{"compound": "alpha-cristobalite SiO2 (101) surface carrying 4.9 × 10¹⁴ single silanols/cm²", "system": "band of the Hf-O stretch of O bonded to Ge and Hf (mixed with the skeletal bend at Ge bonded to four O; one mode per cell) at the reacting site after the step Ge-O-H* + Hf(NMe2)4 → Ge-O-Hf(NMe2)3* + HNMe2 (earlier: GeCl4 binds at O-H and loses Cl as HCl, then H2O replaces the grafted group's Cl with OH, releasing HCl (three times)), cell area 1.6 nm²", "method": "rev-vdW-DF2", "remark": "not checked against measurements; the product may have lower forms; less sure, as it couples to atoms that were held", "infrared intensity per cell for polarization perpendicular to the surface [km/mol]": 39}